Calculated properties

an N vacancy near the interface of SiO2 on GaN(1-100), 1.8 Å into the GaN from interface 2, at a site bonded to 4 Ga | DFT-HSE06 (remark: one site in one model; a metastable level; this method missed its lab check) | transition level above valence band of GaN (0/-1) 3.13 eV | transition level below conduction band of GaN (0/-1) 0.08 eV | transition level above valence band of amorphous SiO2 (0/-1) 4.41 eV | transition level below conduction band of amorphous SiO2 (0/-1) 3.07 eV
the reaction 1/2 [RuCl2(CO)3]2(g) + HCOOH(g) → Ru(s) + CO2(g) + 3 CO(g) + 2 HCl(g) | r2SCAN+rVV10//rev-vdW-DF2 (remark: this method missed its lab check, putting depositions too far uphill) | electronic reaction energy 3.55 eV | reaction free energy with each gas at 1 bar (200 °C) 0.15 eV | reaction free energy with each gas at 1 bar (300 °C) -0.47 eV | reaction free energy with each gas at 1 bar (400 °C) -1.09 eV
the fcc Cu(111) / C49 HfSi2(001) junction, listed from the bottom up, matched at 19:4 surface cells, strained by up to 1.9%, each crystal's close-packed rows turned from the last one's by 1° | PBEsol + spin-orbit coupling + Landauer transport (remark: the same calculation in r2SCAN missed its lab check on sharp joins of pure metals; an idealized interface; may not be converged) | specific resistance 5.19 fΩ m² | mean electron reflection probability (incident from the lower Cu) 87.0 % | mean electron reflection probability (incident from the upper HfSi2) 64.3 % | Landauer conductance per area 0.1457 ×10¹⁵ S/m²
amorphous mixed oxide of indium, gallium and zinc in the atomic proportions 4:1:1, O atom (of those within 4 Å) whose 1s level changes most at an O vacancy (charge 0) | LAK on r2SCAN geometries (remark: such values missed their lab check; a learned potential made the glass; some sites may ionize in a larger cell; some sites aren't minima in HSE06; some sites include a lasting rearrangement of the glass) | size of the quadrupole coupling C_Q of ¹⁷O (mean over 12 sites) 3.32 MHz | size of the quadrupole coupling C_Q of ¹⁷O (lowest of 12 sites) 0.99 MHz | size of the quadrupole coupling C_Q of ¹⁷O (highest of 12 sites) 5.47 MHz | scatter (1σ) of the size of the quadrupole coupling C_Q of ¹⁷O (over 12 sites) 1.37 MHz
one Pt atom on free-standing pristine graphene, at 4% biaxial tension | r2SCAN+rVV10 (remark: this method missed its lab check) | binding energy (at its deepest site, against the free atom, positive if bound) 2.07 eV | energy relative to the free atom (at the transition state for passing through) 4.45 eV | energy relative to bulk Pt (at its deepest site) 4.04 eV | energy relative to bulk Pt (at the transition state for passing through) 10.56 eV
Ag (space group Fm-3m), free-standing 0.24 nm thick (111) film, 1 atomic layer, 300 K, current along [1-21] | PBEsol + non-self-consistent spin-orbit coupling on rescaled r2SCAN geometries (remark: not checked against measurements) | ballistic conductance per width (Fermi level shifted by -0.2 eV) 2.84 G₀/nm | ballistic conductance per width (Fermi level shifted by -0.1 eV) 2.88 G₀/nm | ballistic conductance per width (Fermi level shifted by +0.1 eV) 2.95 G₀/nm | ballistic conductance per width (Fermi level shifted by +0.2 eV) 2.99 G₀/nm
orthorhombic PtScGe (space group Pnma, No. 62), r2SCAN structure, axes b < a < c | r2SCAN + spin-orbit coupling | ballistic conductance per area (across the (111) plane) 0.455 ×10¹⁵ S/m²
amorphous mixed oxide of indium, gallium and zinc in the atomic proportions 5:1:6, O atom (bonded to 1 Ga and 2 Zn; 3.42 Å from the defect) at an O vacancy (charge +2; the missing O was bonded to 3 In and 1 Zn; nearest metals In at 2.4 Å, In at 2.5 Å, Zn at 2.7 Å, In at 2.9 Å and Zn at 3.1 Å) | DFT-r2SCAN (remark: such values missed their lab check; a learned potential made the glass) | quadrupole coupling C_Q of ¹⁷O 3.68 MHz | field-gradient asymmetry η 0.49
monoclinic HfO2(-111) hydroxylated to 2.3 bridged and 2.3 terminal OH groups/nm², C atom (in C9H21HfO3; bonded to 3 H and C; one of 6 alike) of the adsorbed product of the step O-H* + Hf(OiPr)4 → O-Hf(OiPr)3* + iPrOH, coverage 0.76 per nm² | r2SCAN ΔSCF on r2SCAN+rVV10 geometries (remark: not checked against measurements; the product may have lower forms) | core-level C 1s binding-energy shift (relative to C bonded to 3 H and C in gaseous Hf(OiPr)4) -0.25 eV | initial-state part of the C 1s shift (relative to C bonded to 3 H and C in gaseous Hf(OiPr)4) 0.71 eV | final-state (screening) part of the C 1s shift (relative to C bonded to 3 H and C in gaseous Hf(OiPr)4) -0.96 eV
Si(100)-(2×1), with one Cl on each dimer atom, reaction Cl* + PH2(tBu) → PH(tBu)* + HCl (PH2(tBu) = (tert-butyl)phosphine), 1.18 nm² cell | HSE06-D3(BJ)//r2SCAN+rVV10 (remark: r2SCAN+rVV10 missed its lab check on barriers; a higher saddle may lie on the way; the saddle may be that of another motion) | activation barrier (from the adsorbed state) 0.99 eV | transition-state energy (relative to the separated reactants) 0.67 eV
amorphous InGaZnO4 with a low mass density of 4.75 g cm⁻³, O atom (bonded to 2 In, 1 Ga and 1 Zn; 3.10 Å from the defect) at an O vacancy holding one H (charge +1; as H on metal; the missing O was bonded to 2 Ga and 1 Zn; nearest metals Zn at 2.0 Å, Ga at 2.5 Å, Ga at 3.3 Å, In at 3.6 Å and In at 3.7 Å) | HSE06 on r2SCAN geometries (remark: such values missed their lab check; a learned potential made the glass; includes a lasting rearrangement of the glass; the sign means little, as η is near 1) | quadrupole coupling C_Q of ¹⁷O 3.48 MHz
a-SiO2 with an OH site density of 4.1 sites/nm², reaction O-H* + EtI → O-C2H5* + HI (EtI = iodoethane), 1.45 nm² cell | r2SCAN+rVV10 (remark: one patch of a glass that a learned potential made; the slab has a lower form) | length of the new C-O bond in the product 1.44 Å